Simulation summary

Calculations on a cadmium-on-gallium substitution (Cd_Ga) (9-fold site) in Ga4 Pd6 Y1 (#187) (1 of 12 replaced) with r2SCAN+SOC (remark: doubtful: it includes the strain energy of another functional's geometry) yield a substitution energy of 1.44 eV. With rev-vdW-DF2, we obtain for a neutral vacant tungsten site (Va_W) (next to 3 S and 3 Se) in Nb1 S6 Se2 W3 (#44) (24-atom host supercell) a density of states within about 0.4 eV of the Fermi level of 0.396 states/eV per atom. Calculations on a cobalt-on-iridium substitution (Co_Ir) (next to 6 Al, 4 Ir, 2 Ru and 2 Ti) in Al4 Ir3 Ru3 Ti2 (#44) (1 of 6 replaced) with r2SCAN meta-GGA yield a lattice constant a of 4.229 Å, a lattice constant b of 4.262 Å, a lattice constant c of 18.08 Å, a mean distance from the doped site to its 14 nearest neighbours of 2.766 Å and a change in volume per atom of -0.969 %. With HSE06 hybrid DFT, we obtain for a (100)-oriented Ag3 P1 Te4 surface (#31) (film thickness 8.6 Å) a mean distance to the nearest neighbour of 2.611 Å, a distance between the film's outermost nuclei of 8.013 Å and a shortest distance between two atoms of 2.497 Å. With r2SCAN meta-GGA, we obtain for a (010)-oriented Mo5 Ti3 surface (#12) (film thickness 6.7 Å) a density of states within about 0.2 eV of the Fermi level of 1.179 states/eV per atom. With DFT-LDA, we obtain for a selenium-on-arsenic substitution (Se_As) (site 2 of 3) in Al1 As3 In5 N3 (#8) (1 of 9 replaced) a density of states within about 0.4 eV of the Fermi level of 0.100 states/eV per atom. Calculations on a (001)-oriented P4 V1 surface (#12) (film thickness 9.8 Å) with PBEsol+DMFT yield a largest lasting moment of a d shell in the paramagnet of 0.277 μB, a largest instantaneous moment of a d shell of 1.876 μB and a mass enhancement of the quasiparticles of 1.203. With vdW-DF-C09, we obtain for Ag1 Hf1 Zn1 (#107) a density of states within about 0.4 eV of the Fermi level of 0.738 states/eV per atom. Calculations on a neutral N interstitial in RhPt2Zn4 (I4/mmm) (28-atom cell, from the pure elements) with r2SCAN meta-GGA yield a formation energy of 2.48 eV. With HSE06 hybrid DFT, we obtain for a phosphorus-on-sulfur substitution (P_S) (site 1 of 2) in Pb5 S3 Se2 (#12) (1 of 9 replaced) a calculated widest gap near the Fermi level of 0.557 eV and a calculated gap between filled and empty levels of 0.000 eV. Calculations on a (001)-oriented Ni1 Si1 W1 surface (#62) (film thickness 10.4 Å) with r2SCAN meta-GGA yield a work function of 4.58 eV. With BLYP, we obtain for the (001) surface of Sc2Pd3Au4 (C2/m) (8.0 Å film) (remark: doubtful: it includes the strain energy of another functional's geometry) a surface energy of 0.89 J/m². Calculations on O4 Ta1 Zr1 (#2) with HSE06 hybrid DFT yield a density of states within about 0.4 eV of the Fermi level of 0.393 states/eV per atom. With DFT (PBEsol), we obtain for a neutral vacant molybdenum site (Va_Mo) in Mo1 O6 W1 (#99) (32-atom host supercell) (remark: doubtful: the moment doesn't fit the electron count, so bands are partly filled on this k-mesh) a net spin moment of the cell of 0.825 μB and a largest spin moment on one atom of 0.127 μB. Calculations on Al2 Mg6 Sr1 (#123) with optB88-vdW yield a density of states within about 0.4 eV of the Fermi level of 0.454 states/eV per atom. With DFT (PBEsol), we obtain for the (11-20) surface of AlB3As4 (R3m) (8.7 Å film) an ionization energy of 4.95 eV.